Calculations on Sb on Si's site with added H near the interface of nitrided SiO2 on the polar faces of 4H-SiC (4H-SiC (0001) Si-face/SiO2 after nitridation, interface 1, 3.1 Å into the 4H-SiC) with r²SCAN (remark: one site in one model; shallow levels aren't counted; its depth differs with its charge) yield a stable charge state in the p-type limit (EF at the top of the 4H-SiC valence band) of 2 e and a stable charge state at the CBM of 4H-SiC of 0.00 e.